Calculated properties

## TiS₂, substitutional Al on the Ti site in a sheet, 25% Al
PBEsol results
z_max − z_min of the atomic positions: 2.890 angstrom
avg. dopant–NN distance (6 neighbors): 2.402 angstrom
per-atom area change ΔA/A0: -0.664 %

## WNbTe₄, neutral missing Te atom (next to 1 Nb and 2 W) in a sheet, 36-atom cell
r2SCAN results
z_max − z_min of the atomic positions: 4.140 angstrom
average nearest-neighbor outward relaxation at the defect site: -0.304 angstrom
maximum host-atom displacement Δr_max: 0.491 angstrom

## GeSb2Se4, neutral Ge-on-Se antisite (site 4 of 4) in a sheet, 28-atom cell
rev-vdW-DF2 results
z_max − z_min of the atomic positions: 10.71 angstrom
average nearest-neighbor outward relaxation at the defect site: -0.155 angstrom
maximum host-atom displacement Δr_max: 0.175 angstrom

## ordered BiSbSe₀.₅TeS₁.₅, substitutional Si on the Sb site (3-fold site) in a sheet, 12.5% Si
PBE results
z_max − z_min of the atomic positions: 7.469 angstrom
mean separation between the doped site and its nearest neighbour (NN): 2.177 angstrom
per-atom area change ΔA/A0: 0.598 %

## Sn2ZnO3, neutral Sn-on-Zn antisite in a sheet, 36-atom cell
PBE results
z_max − z_min of the atomic positions: 2.921 angstrom
average nearest-neighbor outward relaxation at the defect site: -0.081 angstrom
maximum host-atom displacement Δr_max: 0.444 angstrom

## Sc2SeTe2, neutral Te vacancy in a sheet, 35-atom cell
PBE results
z_max − z_min of the atomic positions: 6.696 angstrom
average nearest-neighbor outward relaxation at the defect site: 0.333 angstrom
maximum host-atom displacement Δr_max: 0.333 angstrom

## CdF2, neutral F vacancy in a sheet, 36-atom cell
PBE results
z_max − z_min of the atomic positions: 2.108 angstrom
average nearest-neighbor outward relaxation at the defect site: 0.142 angstrom
maximum host-atom displacement Δr_max: 0.201 angstrom

## HfSe2, Br substituting for Se in a sheet, 7.14% Br
PBEsol results
z_max − z_min of the atomic positions: 3.209 angstrom
avg. dopant–NN distance (3 neighbors): 2.804 angstrom
per-atom area change ΔA/A0: -0.935 %

## InGaSe2, neutral In-on-Ga antisite in a sheet, 48-atom cell
r2SCAN results
z_max − z_min of the atomic positions: 3.394 angstrom
average nearest-neighbor outward relaxation at the defect site: 0.161 angstrom
maximum host-atom displacement Δr_max: 0.210 angstrom

## Sb₂Te₃, substitutional As on the Te site (6-fold site) in a sheet, under -2% of biaxial strain in its plane, 16.7% As
PBE results
z_max − z_min of the atomic positions: 7.380 angstrom
avg. dopant–NN distance (6 neighbors): 2.995 angstrom
per-atom area change ΔA/A0: 0.000 %

## GeBiSbSe₄, neutral Bi antisite on the Sb site in a sheet, 28-atom cell
rev-vdW-DF2 results
z_max − z_min of the atomic positions: 10.65 angstrom
average nearest-neighbor outward relaxation at the defect site: 0.051 angstrom
maximum host-atom displacement Δr_max: 0.078 angstrom

## CrOCl, substitutional Se on the Cl site in a sheet, 25% Se
LDA results
z_max − z_min of the atomic positions: 5.095 angstrom
avg. dopant–NN distance (2 neighbors): 2.303 angstrom
per-atom area change ΔA/A0: -0.247 %

## ordered Mg₀.₅Zn₀.₅Cl₂, substitutional Cu on the Zn site in a sheet, 25% Cu
PBE results
z_max − z_min of the atomic positions: 3.062 angstrom
avg. dopant–NN distance (6 neighbors): 2.494 angstrom
per-atom area change ΔA/A0: 0.221 %

## CNH₆F [R3m], sheet, 2 layers
PBE+D3(BJ) results
z_max − z_min of the atomic positions: 6.706 angstrom
average layer spacing d_avg: 4.433 angstrom

## Hf2ZrSe3Te3, As substituting for Te (site 1 of 3) in a sheet, 11.1% As
PBEsol results
z_max − z_min of the atomic positions: 3.692 angstrom
avg. dopant–NN distance (3 neighbors): 2.616 angstrom
per-atom area change ΔA/A0: -0.357 %

## Bi₃SbSe₆, neutral missing Se atom (site 3 of 6) in a sheet, 20-atom cell
PBEsol results
z_max − z_min of the atomic positions: 6.889 angstrom
average nearest-neighbor outward relaxation at the defect site: -0.125 angstrom
maximum host-atom displacement Δr_max: 0.262 angstrom

## Ba₂SnO₄, (001) film, about 13 Å thick
LDA results
remark: doubtful
z_max − z_min of the atomic positions: 10.62 angstrom

## Sb2Se3, As substituting for Se (site 2 of 3) in a sheet, 5.56% As
PBEsol results
z_max − z_min of the atomic positions: 6.218 angstrom
avg. dopant–NN distance (3 neighbors): 2.704 angstrom
per-atom area change ΔA/A0: -2.142 %

## SnPt₂S₃Se₃, neutral missing S atom (site 3 of 3) in a sheet, 27-atom cell
r2SCAN results
z_max − z_min of the atomic positions: 2.999 angstrom
average nearest-neighbor outward relaxation at the defect site: 0.073 angstrom
maximum host-atom displacement Δr_max: 0.320 angstrom

## HfZrSnSe₆, neutral Hf antisite on the Zr site in a sheet, 36-atom cell
PBEsol results
z_max − z_min of the atomic positions: 3.168 angstrom
average nearest-neighbor outward relaxation at the defect site: -0.018 angstrom
maximum host-atom displacement Δr_max: 0.019 angstrom

## ordered Sn₀.₅Ge₀.₅Bi₂Se₂Te₂, neutral missing Te atom (site 4 of 4) in a sheet, 28-atom cell
PBEsol results
z_max − z_min of the atomic positions: 10.74 angstrom
average nearest-neighbor outward relaxation at the defect site: -0.175 angstrom
maximum host-atom displacement Δr_max: 0.398 angstrom

## Bi₃SbSe₃Te₃, neutral missing Te atom (next to 5 Bi and 1 Sb) in a sheet, 20-atom cell
PBEsol results
z_max − z_min of the atomic positions: 7.423 angstrom
average nearest-neighbor outward relaxation at the defect site: -0.151 angstrom
maximum host-atom displacement Δr_max: 0.335 angstrom

## ordered Hf₀.₅Zr₀.₅S₂, substitutional Ta on the Hf site in a sheet, 16.7% Ta
r2SCAN results
z_max − z_min of the atomic positions: 2.911 angstrom
avg. dopant–NN distance (6 neighbors): 2.472 angstrom
per-atom area change ΔA/A0: -1.422 %

## LiNH₂O₃ [P2₁/c], sheet, 2 layers
rev-vdW-DF2 results
z_max − z_min of the atomic positions: 13.03 angstrom
average layer spacing d_avg: 7.153 angstrom

## Y₂Te₂S, neutral S antisite on the Te site in a sheet, 35-atom cell
PBE results
z_max − z_min of the atomic positions: 6.816 angstrom
average nearest-neighbor outward relaxation at the defect site: -0.052 angstrom
maximum host-atom displacement Δr_max: 0.060 angstrom

## Ti₃SnSe₈, neutral Sn antisite on the Se site (next to 1 Sn and 2 Ti) in a sheet, 36-atom cell
PBEsol results
z_max − z_min of the atomic positions: 4.019 angstrom
average nearest-neighbor outward relaxation at the defect site: 0.066 angstrom
maximum host-atom displacement Δr_max: 0.561 angstrom

## GeSb2Se2Te2, neutral Sb-on-Ge antisite in a sheet, 28-atom cell
rVV10 results
z_max − z_min of the atomic positions: 11.13 angstrom
average nearest-neighbor outward relaxation at the defect site: 0.073 angstrom
maximum host-atom displacement Δr_max: 0.208 angstrom

## SnMoS₄, substitutional Ta on the Mo site in a sheet, 25% Ta
PBEsol results
z_max − z_min of the atomic positions: 3.174 angstrom
avg. dopant–NN distance (6 neighbors): 2.467 angstrom
per-atom area change ΔA/A0: 1.261 %

## W₂MoS₆, substitutional Bi on the W site (site 1 of 2) in a sheet, 25% Bi
r2SCAN results
z_max − z_min of the atomic positions: 3.150 angstrom
avg. dopant–NN distance (6 neighbors): 2.687 angstrom
per-atom area change ΔA/A0: 9.665 %

## Bi₃SbTe₆, neutral missing Te atom (site 5 of 6) in a sheet, 20-atom cell
PBEsol results
z_max − z_min of the atomic positions: 7.406 angstrom
average nearest-neighbor outward relaxation at the defect site: -0.076 angstrom
maximum host-atom displacement Δr_max: 0.183 angstrom

## HfSTe, neutral missing Hf atom in a sheet, under +2% of biaxial strain in its plane, 36-atom cell
PBE results
z_max − z_min of the atomic positions: 3.326 angstrom
average nearest-neighbor outward relaxation at the defect site: 0.275 angstrom
maximum host-atom displacement Δr_max: 0.275 angstrom

## ordered Sn₀.₅Ge₀.₅SSe, substitutional Ga on the Ge site in a sheet, 16.7% Ga
r2SCAN results
z_max − z_min of the atomic positions: 3.070 angstrom
avg. dopant–NN distance (6 neighbors): 2.564 angstrom
per-atom area change ΔA/A0: -0.869 %